DFT results

At the rev-vdW-DF2 level, Al(N(CH3)2)Cl2* → AlCl2* + N(CH3)2* on the Al-terminated NiAl(100) surface shows a Al-N distance in the transition state (breaking bond) of 3.21 Å, a magnitude of the transition state's imaginary frequency (rigid slab) of 111 cm-1, a net Bader charge on the adsorbate in the transition state of -1.60 e and a zero-point correction to the forward barrier of -0.07 eV.